Compound & Symmetry & experimental value & Method & Result \\
\hline
tolbachite (CuCl$_{2}$) & - & density 3.39 g/cm³ (293 to 298 K), cohesive energy 2.85 eV per atom (heats of formation) & r2SCAN+rVV10 & density 3.51 g/cm³; energy above competing phases -157 meV/atom; cohesive energy 3.06 eV/atom \\
BaBeAlI7 & P1 & - & r2SCAN+rVV10 & density 4.22 g/cm³; cohesive energy 3.09 eV/atom \\